Computed values

PET-OMAD-S (machine-learned potential) predicts that Nb4Pb3S16Sr3 [C2/m, #12] (remark: without LO-TO splitting) has a top optical phonon of 475 cm-1.
PBEsol predicts that rock-salt SeSr [Fm-3m, #225] (biaxially strained by +2% in the (001) plane) (remark: without LO-TO splitting) has a top optical phonon of 146 cm-1. Measurements on unstrained SeSr (Fm-3m) find a zone-centre TO phonon of 141 cm⁻¹.
SevenNet-l3i5 (machine-learned potential) predicts that AlLaNb2O8 [C2, #5] (remark: without LO-TO splitting) has a top optical phonon of 749 cm-1.
rev-vdW-DF2 gives CoTe2 [P-3m1] (remark: without LO-TO splitting) a top optical phonon of 216 cm-1.
PBEsol gives AlGa2N3 [P3m1, #156] (remark: without LO-TO splitting) a top optical phonon of 746 cm-1.
PBE predicts that ClPb2Sb [P3m1, #156] (remark: without LO-TO splitting) has a top optical phonon of 126 cm-1.
PBE predicts that ordered Hg0.5Zn0.5Te [R3m, #160] (biaxially strained by +1.2% in the (0001) plane) (remark: without LO-TO splitting) has a top optical phonon of 162 cm-1.
PBEsol predicts that SSeTe2Zn4 [P-42m, #111] (remark: without LO-TO splitting) has a top optical phonon of 269 cm-1.
PET-MAD-S 1.6 (machine-learned potential) predicts that rock-salt CV [Fm-3m, #225] (at 15 gigapascals) (remark: without LO-TO splitting) has a top optical phonon of 589 cm-1.
MACE-MPA-0 (machine-learned potential) gives TbZn2Ga [Fm-3m] (remark: without LO-TO splitting) a top optical phonon of 148 cm-1.
PBEsol predicts that K2OsBr6 [Fm-3m] (remark: without LO-TO splitting) has a top optical phonon of 226 cm-1.
PBEsol predicts that ordered Mg0.5Zn0.5O [P3m1, #156] (+3% biaxial strain in (11-20), no Poisson relaxation) (remark: without LO-TO splitting) has a top optical phonon of 494 cm-1.